At the MS0 level, Ga₂InB₂N₅ (space group #1) (remark: doubtful: it includes the strain energy of another functional's geometry) shows a mixing energy relative to InGa₄N₅ and InB₄N₅ in the Cm structure of 99.84 meV/atom.